Formula	Symmetry	Theory	C$_{44}$ [GPa]
aluminum hafnium zirconium carbide (Al$_{4}$HfZrC$_{5}$)	R3m, rhombohedral	SevenNet-l3i5 (machine-learned potential)	117.4